Computed values

According to rev-vdW-DF2, CO on γ-TiAl(110), Al-terminated, precovered with N (13.9 nm⁻²) (surface cell area 1.37 nm²) (remark: the surface itself rearranges; the layer rearranges into a higher form than its reference, and a lower one may exist; the layer has a lower arrangement that the search missed; may include a further rebuilding of the surface) has a minimum bond length from adsorbed-species carbon to surface titanium of 1.98 Å, a minimum bond length from adsorbed-species carbon to surface aluminum of 2.08 Å, a minimum bond length from adsorbed-species oxygen to surface aluminum of 1.85 Å and a d_C–O of the adsorbed species of 1.48 Å.